Simulation summary

## tetragonal scandium indium nitride (Sc₂InN₃) (space group I4/mmm)
vdW-DF-cx results
average volume per atom: 12 Å³ per atom

## monoclinic WMo₅ intermetallic (space group C2/m), (100) face, 3.8 Å film
rev-vdW-DF2 results
remark: doubtful: it includes the strain energy of another functional's geometry
surface formation energy: 3.3 J m-2

## monoclinic PbSiGe₂ (space group Cm), (010) face, 4.2 Å film
PBE results
ionization energy: 4.6 eV

## orthorhombic Mo₂Re intermetallic (space group Fmmm), (001) face, 19.9 Å film
revPBE results
remark: doubtful: it includes the strain energy of another functional's geometry
surface formation energy: 2.8 J m-2

## B11 ZrAg, (110) face, 7.3 Å film
LDA results
remark: doubtful: it includes the strain energy of another functional's geometry
surface formation energy: 1.8 J m-2

## hexagonal manganese antimonide (MnSb) (space group P6₃/mmc), Ni_Mn, 1 in 16
PBEsol results
ΔE_sub: -0.5 eV

## tetragonal Sc₂CN (space group P4/mmm)
PBE results
D(E) averaged from about 0.4 eV below to about 0.4 eV above EF: 0.432 states/eV per atom

## tetragonal TaZrCu intermetallic (space group I4mm), (100) face, 4.3 Å film
PBE results
D(E) averaged from about 0.2 eV below to about 0.2 eV above EF: 1.289 states/eV per atom

## rhombohedral MgSc₄CdAl₂ intermetallic (space group R-3m), Sc_Al[0], 32-atom cell, from the pure elements
LDA results
defect formation enthalpy ΔHf: 2.0 eV

## monoclinic indium gallium aluminum arsenide (InGaAlAs₃) (space group Pm), As_Ga[0] (site 2 of 2), 24-atom cell, from the pure elements
MACE-MPA-0 (machine-learned potential) results
defect formation enthalpy ΔHf: 1.6 eV

## T2-MgAl2C2 (space group P-3m1), P substituting for C, 8.33% P
PBE+D3(BJ) results
remark: doubtful
cell spin magnetic moment: 0.114 μB
maximum atom-resolved spin moment: 0.002 μB

## cubic cobalt nickel silicide (CoNiSi) (space group F-43m)
PBE results
D(E) averaged from about 0.4 eV below to about 0.4 eV above EF: 1.290 states/eV per atom
spin polarisation near the Fermi level: -54.69 %
maximum atom-resolved spin moment: 1.187 μB

## rutile VO₂ (space group P4₂/mnm), (100) face, 9.2 Å film
PBE results
average nearest-neighbor distance: 1.843 Å
slab thickness between the outermost nuclei: 8.849 Å
min. internuclear distance: 1.756 Å

## tetragonal tin silicide (SnSi₃) (space group P-4m2), Va_Si[0] (next to 2 Si and 2 Sn), 32-atom cell
r2SCAN results
remark: doubtful: the moment doesn't fit the electron count, so bands are partly filled on this k-mesh
theoretical HOMO-LUMO energy gap ΔEHL: 0.000 eV

## LaZnSbO (space group P4/nmm), (100) surface, 6.3 Å film
PBEsol results
electron affinity: 2.8 eV

## orthorhombic IrNiGaBi intermetallic (space group Pmn2₁)
r2SCAN results
theoretical energy band gap: 0.0 eV

## monoclinic HfTeS₂ (space group P2₁/m), Va_Te[0], 32-atom cell
r²SCAN+D3(BJ) results
average outward displacement of the defect's nearest neighbors: -0.410 Å
maximum atomic displacement in the host lattice: 0.860 Å

## MgAl4 (space group P-1), Zn substituting for Mg, 1 in 7
PBEsol results
cell length a: 2.882 Å
b lattice parameter: 5.000 Å
length of lattice vector c: 6.477 Å
mean distance between the dopant and its 12 nearest neighbours: 2.868 Å
atomic volume change ΔΩ/Ω0: -1.223 %

## brannerite-type CdV₂O₆ (space group C2/m), (010) face, 5.3 Å film
PBEsol results
theoretical energy band gap: 2.1 eV

## SnSi4C3Ge2 (space group I-4m2)
LDA results
theoretical energy band gap: 0.0 eV

## B2 CoAl, Al_Co[0], 32-atom cell, Al-rich
PBE results
defect formation enthalpy ΔHf: 0.6 eV

## monoclinic titanium vanadium nitride (Ti₅VN₆) (space group C2/m), (100) face, 18.8 Å film
PBEsol results
D(E) averaged from about 0.2 eV below to about 0.2 eV above EF: 0.454 states/eV per atom

## trigonal H₂NiO₂ (space group P-3m1), sheet, 2 layers
rev-vdW-DF2 results
ionization energy: 2.6 eV

## rhombohedral magnesium zinc tin oxide (MgZnSn₂O₆) (space group R3), In_Sn (site 2 of 2), 1 in 8
PBEsol results
cell length a: 5.298 Å
length of lattice vector c: 14.08 Å
mean distance between the dopant and its 6 nearest neighbours: 2.181 Å
atomic volume change ΔΩ/Ω0: 0.080 %

## cubic TaAg₃ intermetallic (space group Pm-3m)
PBE results
D(E) averaged from about 0.2 eV below to about 0.2 eV above EF: 1.873 states/eV per atom

## Pt (space group Fm-3m), (001) surface, 6.0 Å film
PBE results
surface formation energy: 1.9 J m-2
measured: Pt (Fm-3m): mean surface energy 2.28 J/m² (polycrystal)

## nickel thallium sulfide (Ni₂TlS₂), (101) film, about 7 Å thick, with Te for the outermost S
LDA results
electron work function: 4.6 eV

## MgPtO2 (space group R-3m), (11-20) surface, 7.4 Å film
WC results
D(E) averaged from about 0.2 eV below to about 0.2 eV above EF: 0.906 states/eV per atom

## orthorhombic yttrium thallium bromide (YTlBr₄) (space group Cmmm), (010) face, 10.5 Å film
PET-MAD-S 1.6 (machine-learned potential) results
surface formation energy: 0.0 J m-2

## manganese nickel silicide (MnNi₂Si), (110) film, about 8 Å thick, with Fe for the outermost Mn
LDA results
D(E) averaged from about 0.2 eV below to about 0.2 eV above EF: 0.908 states/eV per atom
spin polarisation near the Fermi level: -40.20 %
maximum atom-resolved spin moment: 3.052 μB

## Pd2Au3, (100) film, about 8 Å thick ({211} on the underlying cubic axes), with Co for the outermost Pd
PBE results
electron work function: 4.6 eV

## triclinic Ge₂SnSiO₈ (space group P1)
PBE results
average volume per atom: 19 Å³ per atom